Within r²SCAN, trigonal AlGa6La2 in P-3m1 is found to have a nearest neighbours (Ga–Ga) of 2.64 Å, a nearest neighbours (Ga–Al) of 2.69 Å and a nearest neighbours (La–Ga) of 3.23 Å.
Within r²SCAN, cubic IrCoMnSi in F-43m is found to have a log moment slope with log volume of 0.29 and a hydrostatic bulk modulus of 240 GPa.
Within r²SCAN+rVV10, Pd(BF4)2 in C2/m is found to have an energy of formation of -2.58 eV/atom.
AgCuCrF6 in C2/c was studied in HSE06, where its calculated least direct gap equals 3.28 eV.
monoclinic Zr2SeS2 in C2/m was studied in r²SCAN, where its states at the Fermi level equals 0.47 per eV per atom.
orthorhombic InZnAg2Ba in Imm2 was studied in r²SCAN, where its resistivity times mean free path along worst axis equals 26.8 ×10⁻¹⁶ Ω m².
trigonal Pt2Y3 in P-3m1 was studied in r²SCAN, where its colour CIELAB (L*) equals 75, its colour CIELAB (a*) equals -2, its colour CIELAB (b*) equals 19 and its colour CIELAB (C*) equals 19.
Within HSE06, C14H16N4S2Si in P-1 is found to have a calculated least direct gap of 3.48 eV and a calculated band gap with spin-orbit coupling of 3.38 eV.
Measurements on PbCuVO4(OH) (Pnma) find a density of 6.19 g/cm³ (mottramite, calculated from X-ray cell). orthorhombic lead copper vanadate hydroxide (PbCuVO4(OH)) in Pnma was studied in r²SCAN+U, where its energy above hull equals 0.0 meV/atom, its density equals 6.21 g/cm³ and its formation energy with spin-orbit coupling equals -1.637 eV/atom.
Within r²SCAN+rVV10, Na2YNpTe4 in P2/m is found to have an electrons per atom (filled shells, Y 4d) of 1.8, an electrons per atom (filled shells, Np 6d) of 2.0, an electrons per atom (filled shells, Np 5f) of 4.2, a band centre from the valence band top (filled shells, Np 5f) of -0.54 eV, an electrons per atom (filled shells, Te 5s) of 1.7 and a band centre from the valence band top (filled shells, Te 5s) of -10.65 eV.
Within r²SCAN, BaLaCo4P4 in P4/mmm is found to have a quadrupole coupling size (La) of 13.3 MHz, a highest NQR line (La) of 2.85 MHz, a field gradient Vzz (Co) of -1.38 ×10²¹ V/m², a field gradient's asymmetry (Co) of 0.20, a quadrupole coupling size (Co) of 14.1 MHz and a highest NQR line (Co) of 3.00 MHz.
C14H18O3 in P21 was studied in r²SCAN+rVV10, where its electron density of states mass equals 6.6 m_e, its effective density of conduction states at 300 K equals 4.2e+20 per cm³, its distance to the next conduction band equals 0.04 eV, its hole mass equals 13 m_e, its hole density of states mass equals 8.6 m_e and its effective density of valence states at 300 K equals 6.4e+20 per cm³.